r²SCAN+rVV10 predicts that NaInSe2 [I4_1/amd, tetragonal] has a mass per unit volume of 5.18 g/cm^3 and a cohesion energy of 3.25 eV atom⁻¹.

r²SCAN+rVV10 gives Rh5Bi8 [C2/m] an average volume per atom of 23 Å³/atom.